Relaxed structures from a DFT study of the etch step (*Ge)(*Si)(*SiH)GeF + HF(g) → (*Si)(*SiH)GeF2 + *GeH (HF breaking the Ge-Ge back bond) on Si0.5Ge0.5(100)-(2×1), with one H on each dimer atom

They can include metastable forms, forms that only their symmetry keeps from distorting, and reference structures, such as a clean host or a free molecule. Many lattices were held, and may come from another functional. Learned potentials proposed many of the starting structures, and made any amorphous part.

A slab (1 F, 28 Ge, 23 H and 28 Si atoms), relaxed in r2SCAN+rVV10 with the first 32 atoms held:
80
Lattice="11.0667 0 0 0 11.0667 0 0 0 22.5" pbc="T T F"
H 3.598 0.842 6.015
H 9.121 0.841 6.005
H 4.704 1.916 6.021
H 10.257 1.954 6.036
H 0.807 3.582 6.037
H 6.372 3.599 6.016
H 1.93 4.685 6.029
H 7.483 4.721 6.046
H 9.133 6.326 6.044
H 3.584 6.371 6
H 4.724 7.489 6.036
H 10.237 7.505 6.044
H 0.831 9.102 6.049
H 6.342 9.119 6.042
H 1.928 10.234 6.016
H 7.467 10.225 6.018
Ge 2.767 0 6.959
Ge 8.3 0 6.959
Si 0 2.767 6.959
Ge 5.533 2.767 6.959
Ge 2.767 5.533 6.959
Si 8.3 5.533 6.959
Si 0 8.3 6.959
Si 5.533 8.3 6.959
Si 1.383 1.383 8.343
Ge 6.917 1.383 8.343
Si 4.15 4.15 8.343
Ge 9.683 4.15 8.343
Si 1.383 6.917 8.343
Si 6.917 6.917 8.343
Ge 4.15 9.683 8.343
Ge 9.683 9.683 8.343
Si 2.723 2.806 9.673
Si 0.056 5.512 9.705
Ge 5.533 5.533 9.726
Ge 2.754 8.279 9.745
Si 8.261 8.299 9.688
Si 5.551 11.045 9.719
Ge 11.064 0.047 9.766
Ge 8.333 2.74 9.793
Ge 4.117 1.385 10.991
Ge 9.668 6.898 10.994
Si 1.368 4.124 11.134
Si 6.935 4.165 11.069
Si 1.398 9.703 11.066
Si 9.716 1.4 11.241
Ge 4.162 6.922 11.229
Ge 6.914 9.665 11.172
Ge 5.533 2.776 12.376
Si 8.276 5.545 12.368
Ge 11.053 8.329 12.38
Si 2.765 11.057 12.368
Si 0.037 2.769 12.585
Ge 2.731 5.483 12.618
Si 5.549 8.303 12.646
Ge 8.338 11.059 12.649
Si 1.453 1.292 13.829
Si 4.111 9.785 13.836
Ge 6.823 1.436 13.949
Ge 9.628 4.237 13.864
Si 6.989 6.837 13.858
Ge 1.279 6.956 13.942
Si 9.773 9.611 13.932
Ge 4.224 4.076 13.962
Si 4.992 0.457 15.137
Si 6.061 5.083 15.131
Ge 8.794 7.783 15.146
Ge 2.25 8.894 15.065
Si 0.485 10.617 15.085
Ge 3.252 2.176 15.162
Ge 7.771 3.325 15.176
Si 10.514 6.044 15.162
H 5.345 0.034 16.521
H 5.717 5.498 16.521
H 0.18 11 16.493
H 2.817 2.521 16.603
H 8.185 2.982 16.625
H 10.861 5.642 16.554
H 8.361 8.157 16.58
F 2.716 8.526 16.73

A slab (2 F, 28 Ge, 24 H and 28 Si atoms), relaxed in r2SCAN+rVV10 with the first 32 atoms held:
82
Lattice="11.0667 0 0 0 11.0667 0 0 0 25" pbc="T T F"
H 3.598 0.842 6.015
H 9.121 0.841 6.005
H 4.704 1.916 6.021
H 10.257 1.954 6.036
H 0.807 3.582 6.037
H 6.372 3.599 6.016
H 1.93 4.685 6.029
H 7.483 4.721 6.046
H 9.133 6.326 6.044
H 3.584 6.371 6
H 4.724 7.489 6.036
H 10.237 7.505 6.044
H 0.831 9.102 6.049
H 6.342 9.119 6.042
H 1.928 10.234 6.016
H 7.467 10.225 6.018
Ge 2.767 0 6.959
Ge 8.3 0 6.959
Si 0 2.767 6.959
Ge 5.533 2.767 6.959
Ge 2.767 5.533 6.959
Si 8.3 5.533 6.959
Si 0 8.3 6.959
Si 5.533 8.3 6.959
Si 1.383 1.383 8.343
Ge 6.917 1.383 8.343
Si 4.15 4.15 8.343
Ge 9.683 4.15 8.343
Si 1.383 6.917 8.343
Si 6.917 6.917 8.343
Ge 4.15 9.683 8.343
Ge 9.683 9.683 8.343
Si 2.724 2.804 9.672
Si 0.056 5.511 9.706
Ge 5.533 5.534 9.728
Ge 2.753 8.28 9.747
Si 8.258 8.3 9.686
Si 5.548 11.047 9.72
Ge 11.062 0.05 9.766
Ge 8.33 2.744 9.795
Ge 4.118 1.389 10.996
Ge 9.662 6.896 10.989
Si 1.371 4.12 11.134
Si 6.931 4.165 11.075
Si 1.396 9.708 11.064
Si 9.715 1.403 11.242
Ge 4.16 6.919 11.231
Ge 6.91 9.665 11.171
Ge 5.525 2.785 12.388
Si 8.278 5.543 12.371
Ge 11.043 8.333 12.366
Si 2.763 11.061 12.371
Si 0.039 2.769 12.588
Ge 2.74 5.471 12.619
Si 5.553 8.296 12.647
Ge 8.333 11.062 12.646
Si 1.46 1.3 13.839
Si 4.12 9.789 13.833
Ge 6.823 1.439 13.948
Ge 9.633 4.237 13.868
Si 6.991 6.831 13.865
Ge 1.264 6.942 13.904
Si 9.768 9.61 13.927
Ge 4.225 4.083 13.99
Ge 2.227 8.886 14.996
Si 4.991 0.462 15.14
Si 6.069 5.081 15.15
Ge 8.798 7.781 15.146
Si 0.481 10.619 15.081
Ge 3.253 2.185 15.184
Ge 7.778 3.323 15.178
Si 10.523 6.048 15.16
H 5.349 0.03 16.521
H 5.76 5.491 16.546
H 10.883 5.652 16.549
F 2.961 5.877 16.468
H 0.188 10.979 16.497
H 2.817 2.516 16.625
H 8.2 2.968 16.622
H 8.374 8.157 16.582
H 2.895 6.801 16.674
F 2.708 8.388 16.678

A slab (2 F, 28 Ge, 24 H and 28 Si atoms), relaxed in r2SCAN+rVV10 with the first 32 atoms held:
82
Lattice="11.0667 0 0 0 11.0667 0 0 0 25" pbc="T T F"
H 3.598 0.842 6.015
H 9.121 0.841 6.005
H 4.704 1.916 6.021
H 10.257 1.954 6.036
H 0.807 3.582 6.037
H 6.372 3.599 6.016
H 1.93 4.685 6.029
H 7.483 4.721 6.046
H 9.133 6.326 6.044
H 3.584 6.371 6
H 4.724 7.489 6.036
H 10.237 7.505 6.044
H 0.831 9.102 6.049
H 6.342 9.119 6.042
H 1.928 10.234 6.016
H 7.467 10.225 6.018
Ge 2.767 0 6.959
Ge 8.3 0 6.959
Si 0 2.767 6.959
Ge 5.533 2.767 6.959
Ge 2.767 5.533 6.959
Si 8.3 5.533 6.959
Si 0 8.3 6.959
Si 5.533 8.3 6.959
Si 1.383 1.383 8.343
Ge 6.917 1.383 8.343
Si 4.15 4.15 8.343
Ge 9.683 4.15 8.343
Si 1.383 6.917 8.343
Si 6.917 6.917 8.343
Ge 4.15 9.683 8.343
Ge 9.683 9.683 8.343
Si 2.723 2.808 9.67
Si 0.055 5.513 9.707
Ge 5.535 5.532 9.729
Ge 2.753 8.279 9.747
Si 8.262 8.298 9.688
Si 5.55 11.045 9.718
Ge 11.061 0.048 9.766
Ge 8.33 2.744 9.794
Ge 4.12 1.391 10.987
Ge 9.667 6.897 10.998
Si 1.367 4.122 11.133
Si 6.937 4.168 11.076
Si 1.397 9.706 11.064
Si 9.713 1.401 11.241
Ge 4.164 6.922 11.229
Ge 6.91 9.66 11.169
Ge 5.536 2.776 12.38
Si 8.274 5.551 12.38
Ge 11.055 8.331 12.381
Si 2.765 11.065 12.36
Si 0.034 2.77 12.586
Ge 2.74 5.475 12.615
Si 5.553 8.297 12.649
Ge 8.334 11.056 12.645
Si 1.456 1.298 13.827
Si 4.118 9.794 13.817
Ge 6.824 1.431 13.949
Ge 9.628 4.237 13.869
Si 6.985 6.837 13.878
Ge 1.274 6.939 13.932
Si 9.766 9.607 13.932
Ge 4.231 4.075 13.969
Ge 2.236 8.903 14.999
Si 4.99 0.455 15.137
Si 6.066 5.077 15.146
Si 0.478 10.623 15.079
Ge 3.255 2.177 15.164
Ge 7.772 3.317 15.176
Si 10.511 6.05 15.165
Ge 8.788 7.787 15.158
F 5.287 8.181 16.397
H 5.337 0.034 16.521
H 5.73 5.453 16.545
H 0.196 10.988 16.497
H 2.816 2.516 16.605
H 8.189 2.969 16.623
H 10.874 5.649 16.553
H 8.369 8.164 16.591
H 4.374 8.288 16.637
F 2.804 8.53 16.688

A slab (2 F, 28 Ge, 24 H and 28 Si atoms), relaxed in r2SCAN+rVV10 with the first 32 atoms held:
82
Lattice="11.0667 0 0 0 11.0667 0 0 0 25" pbc="T T F"
H 3.598 0.842 6.015
H 9.121 0.841 6.006
H 4.704 1.916 6.021
H 10.257 1.954 6.036
H 0.807 3.582 6.037
H 6.372 3.599 6.017
H 1.93 4.685 6.029
H 7.483 4.721 6.046
H 9.133 6.326 6.044
H 3.584 6.371 6
H 4.724 7.488 6.036
H 10.237 7.505 6.044
H 0.831 9.102 6.049
H 6.342 9.119 6.042
H 1.928 10.234 6.017
H 7.467 10.225 6.018
Ge 2.767 0 6.959
Ge 8.3 0 6.959
Si 0 2.767 6.959
Ge 5.533 2.767 6.959
Ge 2.767 5.533 6.959
Si 8.3 5.533 6.959
Si 0 8.3 6.959
Si 5.533 8.3 6.959
Si 1.383 1.383 8.343
Ge 6.917 1.383 8.343
Si 4.15 4.15 8.343
Ge 9.683 4.15 8.343
Si 1.383 6.917 8.343
Si 6.917 6.917 8.343
Ge 4.15 9.683 8.343
Ge 9.683 9.683 8.343
Si 2.732 2.779 9.663
Si 0.049 5.518 9.699
Ge 5.533 5.547 9.726
Ge 2.756 8.283 9.749
Si 8.246 8.304 9.7
Si 5.541 11.047 9.728
Ge 0.007 0.047 9.768
Ge 8.335 2.743 9.793
Ge 4.112 1.372 11.024
Ge 9.671 6.914 10.998
Si 1.357 4.087 11.08
Si 6.943 4.183 11.058
Si 1.421 9.72 11.076
Si 9.719 1.396 11.236
Ge 4.155 6.925 11.239
Ge 6.875 9.662 11.199
Ge 5.549 2.794 12.359
Si 8.279 5.561 12.369
Ge 0.007 8.35 12.37
Si 2.76 11.052 12.441
Ge 2.729 5.409 12.531
Si 0.033 2.783 12.573
Ge 8.341 11.055 12.636
Si 5.504 8.304 12.717
Ge 1.252 6.846 13.8
Si 1.451 1.35 13.855
Ge 6.865 1.476 13.913
Ge 4.232 4.089 13.939
Ge 9.635 4.255 13.864
Si 7 6.845 13.874
Si 9.779 9.606 13.923
Si 4.112 9.836 13.971
H 2.29 7.709 14.535
Si 6.064 5.089 15.127
Si 0.328 10.788 15.137
Si 5.074 0.549 15.153
Ge 3.284 2.222 15.184
Ge 7.787 3.343 15.171
Si 10.55 6.044 15.159
Ge 8.821 7.779 15.154
Ge 2.369 9.584 15.7
H 10.9 0.249 16.44
H 5.506 0.167 16.522
H 5.706 5.491 16.517
H 10.94 5.642 16.537
H 2.861 2.607 16.613
H 8.193 2.98 16.616
H 8.402 8.16 16.588
F 2.248 8.21 16.78
F 2.935 10.73 16.935
